## TiGe₃O₈ (P4̄m2)
DFT-PBEsol results
mean electronic relative permittivity: 2.538
long-wavelength refractive index (mean over directions): 1.593
birefringence (extraordinary less ordinary index): 0.002

## Ga₂SiSe (I4̄2d), +1% biaxial strain in the (100) plane, other dimensions held
DFT (r2SCAN) results
mean distance to the nearest neighbour: 2.443 Å
shortest distance from Si to its first shell of neighbours: 2.398 Å
longest distance from Si to its first shell of neighbours: 2.399 Å

## HfZrZnIn (I4/mmm), at 5 GPa
r2SCAN+D3(BJ)-ATM results
volume: 18.8 Å³ per atom

## Hf2VSe4Te2 (P3m1), on the lattice of Hf2SnSe4Te2
PBEsol+DMFT results
largest lasting moment of a d shell in the paramagnet: 1.556 μB
largest instantaneous moment of a d shell: 2.257 μB
mass enhancement of the quasiparticles: 2.652

## PdAu₃Zn₄ (P4/mmm)
PET-OMAD-S (machine-learned potential) results
lowest optical phonon at the zone centre (negative if imaginary): 47.74 cm⁻¹

## MgSc2SnN4 (I-42m)
WC results
remark: doubtful: it includes the strain energy of another functional's geometry
energy of formation: -1.04 eV per atom

## CsTlCu₂Br₂Cl₂ (C2)
PET-OMAD-S (machine-learned potential) results
volume: 31.4 Å³ per atom

## ordered Ta₀.₅Nb₀.₅Sb (Pmm2)
hybrid DFT (HSE06) results
remark: without LO-TO splitting
top optical phonon: 243 cm⁻¹

## Na₂Li₂CaP₂ (R3̄m)
DFT-PBEsol results
remark: without LO-TO splitting
top optical phonon: 411 cm⁻¹

## Ni₉GaGe₂ (P3̄m1)
PET-OMat-S (machine-learned potential) results
transverse speed of sound in a polycrystal: 3.045 km/s
elastic Debye temperature: 450.4 K

## CsTiO₆I (P312), -1% biaxial strain in the (0001) plane
DFT (r2SCAN) results
static permittivity: 9.3

## Cu3AsS4 (P-43m), +2% biaxial strain in the (111) plane
DFT (r2SCAN) results
remark: without LO-TO splitting
top optical phonon: 314 cm⁻¹